formula & system & functional & remark & result \\
\hline
B substituting for Si at the Σ5 (310)[001] symmetric tilt grain boundary in diamond-cubic Si & most stable site, charge 0, one solute atom per 0.94 nm² & r²SCAN & a carrier is delocalized, so it depends on the cell's size & smallest B-Si spacing around the B solute 2.04 Å; Bader charge of the B solute -1.72 e; Voronoi cell volume of the B solute 14.3 Å^3 \\
B substituting for Si at the coincidence interface of tetragonal MoSi$_{2}$(110) with Ti(0001) & most stable site, solute coverage 1 per 0.71 nm², surface-cell ratio 4:9, rotation angle 0.1°, Ti strain 2.8% and 2.5% & r²SCAN & an idealized interface, with no sites tried inside the Ti; a lower structure may exist; a lower, rearranged form isn't counted & smallest B-Si spacing around the B solute 1.99 Å; smallest B-Mo spacing around the B solute 2.40 Å; smallest B-Ti spacing around the B solute 2.49 Å; Voronoi cell volume of the B solute 10.3 Å^3 \\